1. the reaction CH2CHCO* + O* → CHCHCO* + OH* on Ru(0001): harmonic transition-state theory on RPBE//rev-vdW-DF2 log10 of the forward rate coefficient in s⁻¹ per surface site at 200 °C, for unit coverages of the reactants -1.3, log10 of the forward rate coefficient in s⁻¹ per surface site at 300 °C, for unit coverages of the reactants 1.3, log10 of the forward rate coefficient in s⁻¹ per surface site at 400 °C, for unit coverages of the reactants 3.1, common logarithm of the rate constant of the back reaction in s⁻¹ per site, at 300 °C and unit coverages 3.9
2. the reaction C2H6* → 2 CH3* on Ir(211): harmonic transition-state theory on r2SCAN+rVV10//rev-vdW-DF2 (remark: the same calculation in rev-vdW-DF2 missed its lab check on barriers) decadic logarithm of the forward rate coefficient in s⁻¹ at 200 °C -2.6, decadic logarithm of the forward rate coefficient in s⁻¹ at 300 °C 0.0, decadic logarithm of the forward rate coefficient in s⁻¹ at 400 °C 1.9, common logarithm of the rate constant of the back reaction in s⁻¹ per site, at 300 °C and unit coverages -8.9, common logarithm of the reaction probability per molecule striking the surface from the gas at 300 °C -9.7
3. the reaction Mo(CH2CHCH2)* → Mo* + CH2CHCH2* on Mo(111): harmonic transition-state theory on RPBE//rev-vdW-DF2 decadic logarithm of the forward rate coefficient in s⁻¹ at 200 °C 5.4, decadic logarithm of the forward rate coefficient in s⁻¹ at 300 °C 6.8, decadic logarithm of the forward rate coefficient in s⁻¹ at 400 °C 7.7, common logarithm of the rate constant of the back reaction in s⁻¹ per site, at 300 °C and unit coverages 9.7
4. Al(CH3)F2* → AlF2* + CH3* on Rh(211): harmonic transition-state theory on r2SCAN+rVV10//rev-vdW-DF2 (remark: the same calculation in rev-vdW-DF2 missed its lab check on barriers; the slab's lower magnetic state isn't used) decadic logarithm of the forward rate coefficient in s⁻¹ at 200 °C 12.4, decadic logarithm of the forward rate coefficient in s⁻¹ at 300 °C 12.4, decadic logarithm of the forward rate coefficient in s⁻¹ at 400 °C 12.4, common logarithm of the rate constant of the back reaction in s⁻¹ per site, at 300 °C and unit coverages 6.8, common logarithm of the reaction probability per molecule striking the surface from the gas at 300 °C 0.0